Computed values

B2GP-PLYP-D3(BJ)//ωB97X-D3(BJ) predicts that the gas-phase dissociative ionization e⁻ + Et2O → CH3CHOCH2CH3 + H⁺ + 2 e⁻ (parent molecule: diethyl ether) (remark: this method's mean absolute error is over its lab check's limit) has a thermochemical threshold energy at 0 K of 17.50 eV. transition-state theory with Eckart tunneling on PBE0-D3(BJ)//ωB97X-D3(BJ) gives the gas-phase reaction Si(CH3)2(N(CH3)2)2 + SiF(OH)(OSiH3)2 → Si(CH3)2(N(CH3)2)(OSiF(OSiH3)2) + HN(CH3)2 (second reactant: a molecular model of a silanol beside a fluoride; surface modeled: silica) (remark: not checked against measurements; part of the path wasn't followed, so the barrier may be higher) a log10 of the rate constant in cm³ molecule⁻¹ s⁻¹ (100 °C, high-pressure limit) of -21.7, a log10 of the rate constant in cm³ molecule⁻¹ s⁻¹ (200 °C, high-pressure limit) of -21.0, a log10 of the rate constant in cm³ molecule⁻¹ s⁻¹ (300 °C, high-pressure limit) of -20.5 and a log10 of the rate constant in cm³ molecule⁻¹ s⁻¹ (400 °C, high-pressure limit) of -20.1. rev-vdW-DF2//r²SCAN+rVV10 gives an inhibitor layer of HCOOH (bound by HCOOH → CHO2* + ½ H2) on clean Mo(110) (slab cell with a surface area of 1.54 nm²) (remark: r2SCAN+rVV10 missed its lab check on layers' densities and losses; the full layer is bonded otherwise than a lone molecule) a reaction energy per added molecule (from 6.5 to 7.2 per nm²) of -1.89 eV. DFT-r2SCAN gives the twin lamella three spacings thick on (111) in GaAs (F-43m) (both faces together, repeated every 59 Å) (remark: not checked against measurements; a shift away from the gap comes only from the repetition) a computed band gap narrowing of 0.008 eV, a valence band edge relative to the perfect crystal's of 0.017 eV and a conduction band edge relative to the perfect crystal's of 0.010 eV. LAK + defect scattering theory gives Si vacancy in Pt2Si (I4/mmm) (remark: not checked against measurements; spin-orbit coupling would change it) a residual resistivity in the dilute limit (averaged over directions) of 5.45 μΩ cm per at.%. PBEsol + Boltzmann transport predicts that ZrAu3 (Pmmn) (with lattice parameters ordered a < b) (remark: the same calculation in r2SCAN missed its lab check) has a phonon-limited resistivity at 295 K (along a) of 28.2 μΩ cm, a phonon-limited resistivity at 295 K (along b) of 17.1 μΩ cm, a phonon-limited resistivity at 295 K (along c) of 40.1 μΩ cm and a phonon-limited resistivity at 295 K (averaged over directions) of 25.2 μΩ cm. r²SCAN on r²SCAN+rVV10 geometries predicts that an N atom (bonded to 2 C and Zr, and to Ti of the surface; N-C 1.46 Å, N-Zr 2.20 Å, N-surface Ti 2.27 Å) of intact adsorbed ZrCp(NMe2)3 on pristine TiN(100) (at a coverage of 0.86/nm²) has a Bader charge of N (ground state) of -1.29 e, a Bader charge of N (with the core hole, counting its charge) of -1.22 e and an adsorbate's gain of Bader electrons with the core hole (which overstates the charge transfer) of 0.69. transition-state theory on r²SCAN+rVV10 gives the reaction O-H* + HfCp2Cl2 → O-Hf(C5H5)Cl2* + CpH (HfCp2Cl2 = dichlorobis(cyclopentadienyl)hafnium) on amorphous SiO2 with 4.1 OH per nm² (1.45 nm² cell, gas at 10 Pa) (remark: this method missed its lab check on sticking probabilities; a higher saddle may lie on the way; one patch of a glass that a learned potential made; the adsorbed and transition states count from slightly different forms of the surface; the slab has a lower form; with estimated vibrations) a log10 of the prefactor of the reaction from the adsorbed state in s⁻¹ (250 °C) of 11.3 and a log10 of the rate constant of the reaction from the adsorbed state in s⁻¹ (250 °C) of -0.8. rev-vdW-DF2 gives the reaction Ta(CH3C(CH2)(CH3)N)(N(CH3)2)3* → Ta(N(CH3)2)3* + CH3C(CH2)(CH3)N* on Si-terminated TaSi2(10-12) (remark: the barrier may be far too high, as the path may not begin at the reactant's lowest pose) a Ta-N distance in the transition state (breaking bond) of 2.75 Å, a magnitude of the transition state's imaginary frequency (rigid slab) of 147 cm-1, a net Bader charge on the adsorbate in the transition state of -2.10 e and a zero-point correction to the forward barrier of -0.03 eV. DFT-HSE06 gives F_i in InGaZnO4 (P2/m) (Ga/Zn row ordering, q = 0, S = 1/2, near-Cs symmetry) a net spin on all the F atoms of 0.03 electrons, a net spin on all the Ga atoms of -0.02 electrons, a net spin on all the In atoms of 0.00 electrons, a net spin on all the O atoms of 0.99 electrons and a net spin on all the Zn atoms of 0.01 electrons. PW6B95-D3(BJ)//ωB97X-D3(BJ) gives an intermediate of the gas-phase ligand exchange TiBr4 + Al(N(CH3)2)3 → Ti(N(CH3)2)Br3 + Al(N(CH3)2)2Br (singlet state, after bond formation but before bond cleavage) (remark: not checked against measurements) an enthalpy at 298 K relative to the separated reactants of -122.4 kJ/mol. optB88-vdW gives atomic H adsorbed on bare C54-TiSi2(001) (surface coverage 0.64 /nm²) (remark: not checked against measurements; the thin slab distorts; the surface is metastable, as it has a lower form) an adsorption energy (negative if bound) of -2.63 eV and an adsorption energy (against half a free H2 molecule) of -0.21 eV. r²SCAN+rVV10//rev-vdW-DF2 predicts that the reaction Al(C2H5)3Cl* → Al(C2H5)3* + Cl* on Al-terminated γ-TiAl(110) (remark: the same calculation in rev-vdW-DF2 missed its lab check; only an estimate, as no saddle converged; the slab's lower magnetic state isn't used) has an activation barrier from the adsorbed reactant of 0.60 eV. ωB97X-D3(BJ) gives gaseous HC3N⁻ (doublet, anion of: cyanoacetylene) a Hirshfeld charge on the CH group of -0.33 e, a least positive Hirshfeld charge on one C atom that bears no H of -0.27 e, a most positive Hirshfeld charge on one C atom that bears no H of -0.01 e, a Hirshfeld charge on the N atom of -0.40 e, a Hirshfeld spin population on the CH group of 0.50 and a lowest Hirshfeld spin population on one C atom that bears no H of 0.07. PBE0-D3(BJ)//ωB97X-D3(BJ) predicts that the process TiCl3(OCH2CF3)(g) + e⁻ → TiCl2(OCH2CF3)(g) + Cl⁺(g) + 2e⁻ (remark: not checked against measurements) has a thermochemical threshold energy at 0 K of 16.86 eV. r²SCAN+rVV10 predicts that the reaction Al (adatom) + Ga (top layer) → Al (top layer) + Ga (adatom) (an adatom's exchange into the top layer) on GaP(110) clean surface (lateral cell area of 1.25 nm²) has a zero-point correction to the reaction energy of 0.00 eV.